Q: What does DFT (PBEsol) give for the [1-10]-axis Σ3 (11-1)/(-1-15) asymmetric tilt CSL boundary in W (bcc) (remark: the same calculation in r2SCAN missed its lab check)?
A: The grain boundary energy is 1.319 J/m².

Task: estimate the DFT (r2SCAN) result for O-deficient site (V_O) with added N close to the a-Al2O3/a-InGaZnO4 interface (z = 5.1 Å into amorphous Al2O3, with z = 0 at interface 2) (remark: one site in one model; not checked against measurements).
Answer: binding energy (positive if bound) relative to a free N atom (charge 0 before and after) 5.41 eV